We ran DFT (PBE) on the (10-10) surface of Co2NiSi6 in P-3m1 (13.2 Å film) and found that its surface energy γ is 1.8 J/m^2.

We ran DFT (PBE) on chalcopyrite MgSiN₂(110) in I4̄2d (d_slab = 11.4 Å) (remark: doubtful: it includes the strain energy of another functional's geometry) and found that its surface energy γ is 2.0 J/m^2.

We ran DFT (r2SCAN) on InN(112̄0) (d_slab = 7.1 Å) and found that its surface energy γ is 1.5 J/m^2.

We ran rigid-ion Morse (force field) on ilmenite NiTiO₃(0001) (d_slab = 9.2 Å) and found that its surface energy γ is 1.7 J/m^2.

When TiAu₄(110) in I4/m (d_slab = 9.1 Å) is calculated with WC (remark: doubtful: it includes the strain energy of another functional's geometry), the surface energy γ is 1.4 J/m^2.

We ran DFT (PBE) on Y₂CoAgBi₂(112̄0) in R3m (d_slab = 4.6 Å) (remark: doubtful: it includes the strain energy of another functional's geometry) and found that its surface energy γ is 0.8 J/m^2.

When RuWO₅(010) in Amm2 (d_slab = 7.8 Å) is calculated with CHGNet 0.3.0 (machine-learned potential), the surface energy γ is 0.4 J/m^2.

When WGeSi(010) in Cm (d_slab = 6.9 Å) is calculated with PET-OMat-S (machine-learned potential), the surface energy γ is 1.7 J/m^2.

When ordered Ga₀.₅Al₀.₅(010) in Cm (d_slab = 8.9 Å) is calculated with DFT (PBEsol), the surface energy γ is 0.9 J/m^2.

We ran DFT (PBE) on CuPt-ordered In₀.₅Ga₀.₅As(112̄0) in R3m (d_slab = 6.2 Å) (remark: doubtful: it includes the strain energy of another functional's geometry) and found that its surface energy γ is 0.5 J/m^2.

We ran PET-MAD-S 1.6 (machine-learned potential) on the (10-10) surface of MgZnSe2 in P63mc (7.2 Å film) and found that its surface energy γ is 0.5 J/m^2.

We ran DFT (LDA) on YScN₂(110) in P4/mmm (d_slab = 7.1 Å) (remark: doubtful: it includes the strain energy of another functional's geometry) and found that its surface energy γ is 1.3 J/m^2.

We ran EAM (force field) on ordered W₀.₅Mo₀.₅(001) in Imma (d_slab = 18.0 Å) and found that its surface energy γ is 2.4 J/m^2.

When w-BN(112̄0) (d_slab = 7.7 Å) is calculated with DFT (r2SCAN) (remark: doubtful: it includes the strain energy of another functional's geometry), the surface energy γ is 2.3 J/m^2.

When the (001) surface of Hf2TiN3 in I4/mmm (6.7 Å film) is calculated with PET-OMAD-S (machine-learned potential), the surface energy γ is 1.2 J/m^2.

When wurtzite CuCl(112̄0) (d_slab = 3.8 Å) is calculated with DFT (PBE), the surface energy γ is 0.0 J/m^2.

When MnSe(001) in Fm3̄m (d_slab = 12.8 Å) is calculated with DFT (LDA), the surface energy γ is 0.5 J/m^2.

We ran DFT (r2SCAN) on RuRh(112̄0) in R3̄m (d_slab = 8.1 Å) (remark: doubtful: it includes the strain energy of another functional's geometry) and found that its surface energy γ is 2.8 J/m^2.

We ran DFT (PBEsol) on Ga₃Al₂PSb₄(100) in Imm2 (d_slab = 6.4 Å) and found that its surface energy γ is 0.7 J/m^2.

When SnSi₄C₃Ge₂(112̄0) in P3m1 (d_slab = 3.5 Å) is calculated with DFT (PBEsol), the surface energy γ is 0.6 J/m^2.

When the (111) surface of fluorite-type CoSi2 in Fm-3m (9.2 Å film) is calculated with DFT (PBE) (remark: doubtful: it includes the strain energy of another functional's geometry), the surface energy γ is 1.5 J/m^2.

We ran PET-OMat-S (machine-learned potential) on YMnAl(100) in P4/nmm (d_slab = 6.3 Å) and found that its surface energy γ is 1.3 J/m^2.

When Pt₂Al₃(101̄0) in P3̄m1 (d_slab = 14.6 Å) is calculated with r²SCAN+D3(BJ)-ATM, the surface energy γ is 2.3 J/m^2.

We ran LAK on h-MgO(112̄0) in P6₃/mmc (d_slab = 10.5 Å) (remark: doubtful: it includes the strain energy of another functional's geometry) and found that its surface energy γ is 1.4 J/m^2. Experimentally, MgO (Fm-3m) has a surface energy of 1.2 J/m² (single crystal, solid-vapour).